Calculated properties

crystal & method & remark & result \\
\hline
film of hexagonal BaAg5(0001) on cubic SrCl2(111) & r²SCAN+rVV10 & - & minimum interfacial distance 2.78 Å; interface dipole 0.581 eV \\
film of cubic Cu(100) on hexagonal GaN(11-20) & r²SCAN+rVV10 & this method failed a lab check: work of separation & ideal work of separation 1.84 J/m² \\
orthorhombic MgB4(100) on a hexagonal MoSe2(0001) substrate & r²SCAN+rVV10 with HSE06 band edges & - & valence band offset of the film with respect to the substrate 1.75 eV; conduction band offset of the film with respect to the substrate 1.02 eV \\
P63/mmc Os(0001) on P4/nmm Ta2Se(001) & r²SCAN+rVV10 & - & ideal work of separation 1.60 J/m²; minimum interfacial distance 2.47 Å; work function of the film minus that of the substrate 1.65 eV \\